We ran DFT (r2SCAN) on an O atom (neighbours Ga at 1.89 Å (which has 4 O), Ga at 1.91 Å (5 O), Zn at 2.02 Å (4 O); 2.48 Å from the defect) at interstitial H (charge -1; as H on metal; nearest metals Zn at 1.6 Å, Ga at 1.7 Å, Zn at 3.0 Å, Zn at 3.2 Å and Ga at 3.3 Å) in amorphous InGaZnO4 (remark: such values missed their lab check; a learned potential made the glass; usually not the lowest form at this charge) and found that its ¹⁷O quadrupolar coupling constant C_Q is 5.52 MHz and its EFG asymmetry parameter η is 0.12.